According to DFT (PBEsol), Ru_3/θ-TaN(0001) with 1 ML NH occupying the next N sites (remark: an idealized termination; the same calculation in r2SCAN+rVV10 missed its lab check; reactions weren't searched for, so a lower one may exist) has a ΔE (surface-bond-breaking vs lowest-energy intact configuration) of -2.97 eV.
At the r2SCAN+rVV10 level, a 5-atom Sn cluster on clean TiSi₂(001) in the C54 structure (remark: the thin slab distorts; the surface is metastable, as it has a lower form; this method missed its lab check; reactions weren't searched for, so a lower one may exist) shows a ΔE (surface-bond-breaking vs lowest-energy intact configuration) of -0.17 eV.
At the r2SCAN+rVV10 level, Al2 adsorbed on single-layer 1T-SnS₂ (remark: this method missed its lab check; reactions weren't searched for, so a lower one may exist) shows a ΔE (surface-bond-breaking vs lowest-energy intact configuration) of -1.16 eV.
At the r2SCAN+rVV10 level, a cluster of 3 Re atoms on α-cristobalite SiO₂(101) terminated by 2.4 OSi(CH3)3 and 2.4 OH groups per square nanometer (remark: this method missed its lab check; reactions weren't searched for, so a lower one may exist) shows a ΔE (surface-bond-breaking vs lowest-energy intact configuration) of -3.20 eV.
According to r2SCAN+rVV10, Ru_2 supported on β-Si₃N₄ (101̄0) with 4.5 NH₂ per nm² and 4.5 NH per nm² (remark: this method missed its lab check; reactions weren't searched for, so a lower one may exist) has a ΔE (surface-bond-breaking vs lowest-energy intact configuration) of -1.14 eV.